Computed values

At the HSE06 on r2SCAN geometries level, an O atom (bonded to 4 In; 3.34 Å from the defect) at an O vacancy holding two H (charge 0; as two H on metals; the missing O was bonded to 4 In; nearest metals In at 2.1 Å, In at 2.2 Å, In at 2.3 Å, In at 2.3 Å and In at 3.4 Å) in a-In–Ga–Zn–O with cation ratio In:Ga:Zn = 10:1:1 (remark: such values missed their lab check; a learned potential made the glass) shows an oxygen-17 quadrupolar coupling C_Q of -2.63 MHz.
According to LAK on r2SCAN geometries, an O atom (bonded to 1 In and 2 Ga; 3.97 Å from the defect) (the lower in coupling of 2 such) at interstitial H (charge +1; as a hydroxyl; nearest metals Zn at 2.3 Å, Zn at 2.4 Å, In at 2.5 Å, Ga at 2.7 Å and Ga at 3.4 Å) in low-density amorphous InGaZnO4 (5.53 g/cm³) (remark: such values missed their lab check; a learned potential made the glass) has an oxygen-17 quadrupolar coupling C_Q of 5.10 MHz.
At the HSE06 on r2SCAN geometries level, an O atom (bonded to 2 In, 1 Ga and 1 Zn; 2.78 Å from the defect) at an O vacancy holding one H (charge +1; as H on metal; the missing O was bonded to 1 In, 1 Ga and 1 Zn; nearest metals Ga at 1.8 Å, In at 2.3 Å, Zn at 2.6 Å, Ga at 3.3 Å and Zn at 3.5 Å) in amorphous In-Ga-Zn oxide (In:Ga:Zn = 2:1:1) (remark: such values missed their lab check; a learned potential made the glass; the sign means little, as η is near 1) shows an oxygen-17 quadrupolar coupling C_Q of -2.31 MHz.
According to LAK on r2SCAN geometries, an O atom (bonded to 1 In and 3 Zn; to 1 In and 4 Zn without the defect; 2.88 Å from the defect) at an O vacancy holding one H (charge +1; as H on metal; the missing O was bonded to 2 In, 1 Ga and 1 Zn; nearest metals In at 2.0 Å, In at 2.2 Å, Ga at 2.3 Å, Zn at 2.9 Å and Ga at 3.3 Å) in a-In–Ga–Zn–O with cation ratio In:Ga:Zn = 3:1:2 (remark: such values missed their lab check; a learned potential made the glass) has an oxygen-17 quadrupolar coupling C_Q of 1.63 MHz.